Q: What does r2SCAN+rVV10 give for KBaBiSnTe$_{5}$ (No. 36)?
A: The mean atomic volume is 37.1 Å^3/atom.

Task: estimate the HSE06 result for trifluorosilane (No. 160).
Answer: theoretical min. direct gap 10.47 eV